Simulation summary

With rev-vdW-DF2, we obtain for the surface reaction Mo(C$_6$H$_6$)$_2$* → Mo(cyclo[CCHCHCHCHCH])(C$_6$H$_6$)* + H* on Mo(110) with a preadsorbed CO coverage of 9.1 per nm² (1.75 nm² cell) (remark: this method missed its lab check on clean surfaces' barriers; the program warned about an electronic state; the barrier may be too low, as DFT didn't follow the whole path; DFT didn't follow the whole path) an activation barrier from the adsorbed reactant of 0.87 eV. With r2SCAN+rVV10//rev-vdW-DF2, we obtain for the step Al(C$_2$H$_5$)$_3$I* → Al(C$_2$H$_5$)$_2$I* + C$_2$H$_5$* on the θ phase of CuAl$_2$, (101) facet, Al/Cu-terminated (remark: the same calculation in rev-vdW-DF2 missed its lab check; the surface itself rearranges; the barrier may be too low, as DFT didn't follow the whole path) an activation barrier from the adsorbed reactant of 0.57 eV. Calculations on CH$_3$OH(ads) → CH$_3$O(ads) + H(ads) on Al-terminated Ni$_2$Al$_3$(10$\bar{1}$1) with RPBE//rev-vdW-DF2 yield an activation barrier from the adsorbed reactant of 0.32 eV and an energy of the transition state relative to the gas-phase reactant of -0.14 eV. Calculations on Si$_3$H$_8$(ads) → SiH$_3$SiH$_2$SiH$_2$(ads) + H(ads) on C54 TiSi$_2$(111) (Si termination, CH$_3$ precoverage 10.3 nm⁻²) (1.36 nm² cell) with rev-vdW-DF2 (remark: this method missed its lab check on clean surfaces' barriers; the surface itself rearranges; it may split as it lands; the layer has a lower arrangement that the search missed; the layer rearranges into a lower form than its reference; may include a further rebuilding of the surface; the barrier may be too low, as DFT didn't follow the whole path) yield an activation barrier from the adsorbed reactant of 1.73 eV. Calculations on the surface reaction H$_2$O* → OH* + H* on the (211) face of rhodium at an initial methylcyclopentadienyl (MeCp) coverage of 1.7 nm⁻² (1.78 nm² cell) with optB88-vdW//rev-vdW-DF2 (remark: the same calculation in rev-vdW-DF2 missed its lab check on clean surfaces' barriers; the layer rearranges into a lower form than its reference; the layer has a lower arrangement that the search missed; counts from the reactant's rearranged layer) yield an activation barrier from the adsorbed reactant of 0.64 eV. With r2SCAN+rVV10//rev-vdW-DF2, we obtain for AlCl$_2$(ads) → AlCl(ads) + Cl(ads) on Al-terminated NiAl(100) (remark: the same calculation in rev-vdW-DF2 missed its lab check) an activation barrier from the adsorbed reactant of 0.20 eV. Calculations on the reaction IrCp(CO)2* → Ir(CO)2* + (Cp)* on Ir(111) precovered with 5.6 CO per nm² (1.61 nm² cell) with r2SCAN+rVV10//rev-vdW-DF2 (remark: the same calculation in rev-vdW-DF2 missed its lab check on clean surfaces' barriers; an adsorbate's ring lies on the surface, and has nearly left its metal) yield an activation barrier from the adsorbed reactant of 0.51 eV. With optB88-vdW//rev-vdW-DF2, we obtain for the reaction CoCp(CO)2* → CoCp(CO)* + CO* on Si-terminated CoSi2(111) precovered with 3.4 (Cp) per nm² (1.49 nm² cell) (remark: the same calculation in rev-vdW-DF2 missed its lab check on clean surfaces' barriers; the barrier may be far too high, as the path may not begin at the reactant's lowest pose; the layer rearranges into a higher form than its reference, and a lower one may exist; the search may have missed a lower arrangement of the layer) an activation barrier from the adsorbed reactant of 1.45 eV and an energy of the transition state relative to the gas-phase reactant of 0.61 eV. With rev-vdW-DF2, we obtain for HCOOH(ad) → HCOO(ad) + H(ad) on Cp/Ru(0001) (Cp precoverage 1.3 × 10¹⁴ cm⁻²) (1.59 nm² cell) (remark: this method missed its lab check on clean surfaces' barriers) an activation barrier from the adsorbed reactant of 0.18 eV and a reverse activation barrier from the separately adsorbed products of 1.42 eV. Calculations on the reaction TiCpCl3* → Ti(cyclo[CCHCHCHCH])Cl3* + H* on Al-terminated Al3Ti(110) precovered with 5.0 C2H5 per nm² (1.4 nm² cell) with r2SCAN+rVV10//rev-vdW-DF2 (remark: the same calculation in rev-vdW-DF2 missed its lab check on clean surfaces' barriers; the layer rearranges into a higher form than its reference, and a lower one may exist) yield an activation barrier from the adsorbed reactant of 2.29 eV and an energy of the transition state relative to the gas-phase reactant of 1.79 eV. Calculations on the SiF* → F* + Si* step on HfSi(210) terminated by Si (axes b < c < a) with RPBE//rev-vdW-DF2 yield an activation barrier from the adsorbed reactant of 0.13 eV. Calculations on the reaction SiHCl3* → SiCl3* + H* on Ni/Si-terminated NiSi(111) precovered with 6.9 Cl per nm² (1.16 nm² cell) with optB88-vdW//rev-vdW-DF2 (remark: the same calculation in rev-vdW-DF2 missed its lab check on clean surfaces' barriers; the barrier may be too high, as the path starts above the reactants' lowest state; the layer rearranges into a higher form than its reference, and a lower one may exist) yield an activation barrier from the adsorbed reactant of 1.21 eV and an energy of the transition state relative to the gas-phase reactant of 0.69 eV.